{"compound": "Mg2SnGeO6", "space_group": "R3, rhombohedral", "system": "neutral tin vacancy, 40-atom cell", "method": "PBE", "mean outward shift of the defect site's first shell of neighbours [Å]": 0.192, "largest shift of a host atom [Å]": 0.324}
{"compound": "vanadium niobium carbide VNbC2", "space_group": "P-6m2, hexagonal", "system": "neutral niobium vacancy, 36-atom cell", "method": "PBEsol", "mean outward shift of the defect site's first shell of neighbours [Å]": 0.129, "largest shift of a host atom [Å]": 0.259}
{"compound": "Zr6CN5", "space_group": "P-3m1, trigonal", "system": "neutral nitrogen vacancy (site 1 of 3), 36-atom cell", "method": "r2SCAN", "mean outward shift of the defect site's first shell of neighbours [Å]": 0.072, "largest shift of a host atom [Å]": 0.087}
{"compound": "lithium indium telluride (LiInTe2)", "space_group": "P3m1, trigonal", "system": "neutral indium vacancy, 36-atom cell", "method": "PBE", "mean outward shift of the defect site's first shell of neighbours [Å]": -0.385, "largest shift of a host atom [Å]": 1.509}